Computed values

tetragonal FeGaHfPd (space group I-4m2), sheared by +1.2% between the [001] and [110] axes; r²SCAN; magnetic moment per atom 0.0 μ_B/atom
TaNbVWTe8 (space group Cm), +4.5% biaxial strain in the (100) plane; rVV10; magnetic moment per atom 0.1 μ_B/atom
trigonal Eu2H6Mg (space group P-3m1); PBEsol; magnetic moment per atom 1.6 μ_B/atom
Fe2ClI5 (space group Amm2); HSE06; magnetic moment per atom 1.0 μ_B/atom
rhombohedral Co2Rh3 (space group R-3m); r²SCAN; magnetic moment per atom 1.0 μ_B/atom
tetragonal Ba2CuO6W (space group I4/mmm), +2% biaxial strain parallel to (001), zero out-of-plane strain; r²SCAN; magnetic moment per atom 0.1 μ_B/atom
Cs2InCrI6 (space group Fm-3m); r²SCAN (remark: not the ground state); magnetic moment per atom 0.3 μ_B/atom
tetragonal Ga4MnRu3 (space group P4/mmm), lattice parameters set to MnFe3Ga4 values; AM05; magnetic moment per atom 0.3 μ_B/atom
orthorhombic Li3NpSe4 (space group Fmmm); N12; magnetic moment per atom 0.2 μ_B/atom
orthorhombic AuCo2Sn2 (space group Pmma), lattice parameters set to CuCo2Sn2 values; PBEsol; magnetic moment per atom 0.1 μ_B/atom
monoclinic Ni4Pt3 (space group C2/m); r²SCAN; magnetic moment per atom 0.6 μ_B/atom
monoclinic copper(II) chloride (space group P21/c); HSE06; magnetic moment per atom 0.3 μ_B/atom
tetragonal Al6CrHf (space group P4/mmm); PBEsol; magnetic moment per atom 0.2 μ_B/atom
monoclinic CrNi2Te4 (space group C2/m); PBEsol; magnetic moment per atom 0.3 μ_B/atom
monoclinic H8Ni3O12P2 (space group P21/c); AK13; magnetic moment per atom 0.2 μ_B/atom
tetragonal C2FeY (space group P4/nmm), lattice parameters set to LuFeC2 values; HSE03; magnetic moment per atom 0.4 μ_B/atom
NbNiCo2 (space group P4/mmm); AM05; magnetic moment per atom 0.1 μ_B/atom
monoclinic O4Rb4Ru (space group C2/m); HSE06; magnetic moment per atom 0.2 μ_B/atom
hexagonal MgN2V (space group P63/mmc); LDA; magnetic moment per atom 0.1 μ_B/atom
monoclinic La4MoSbSe2 (space group P2/m); AM05; magnetic moment per atom 0.1 μ_B/atom
tetragonal CoFe2Pd9 (space group P4/mmm); r2SCAN-L; magnetic moment per atom 1.0 μ_B/atom
Pu5Si3 (space group I4/mcm); BLYP+SOC; magnetic moment per atom 3.0 μ_B/atom
monoclinic CoNi8Pt2 (space group C2/m); HSE06; magnetic moment per atom 0.9 μ_B/atom
VReFe4 (space group F-43m); SCAN (remark: doubtful); magnetic moment per atom 1.4 μ_B/atom
tetragonal Al3CrNi2 (space group P4/mmm); LDA (remark: not the ground state); magnetic moment per atom 0.0 μ_B/atom
tetragonal Co4Fe4MnNi (space group P4mm), uniaxial ε_[110] = +3%, ε_⊥ = 0; r²SCAN; magnetic moment per atom 2.2 μ_B/atom
hexagonal CoGaS7Y3 (space group P63), alternating spin-up and spin-down (0001) planes; r²SCAN; magnetic moment per atom 0.1 μ_B/atom
triclinic Cl3CoFeI (space group P1); r²SCAN; magnetic moment per atom 1.2 μ_B/atom
orthorhombic AlHfNi6 (space group Amm2), lattice parameters set to HfPd6Al values; PBEsol; magnetic moment per atom 0.1 μ_B/atom
tetragonal CoNi6Sb (space group P4/mmm), +0.5% biaxial strain parallel to (110); PBEsol; magnetic moment per atom 0.5 μ_B/atom
NaMnSi2O6 (space group C2/c), spins ferromagnetic; PBEsol; magnetic moment per atom 0.4 μ_B/atom
orthorhombic CoPd (space group Pmma), -3% biaxial strain parallel to (001); MS2; magnetic moment per atom 1.1 μ_B/atom [observed: unstrained CoPd (phase not stated): saturation moment per atom = 1.16 μB]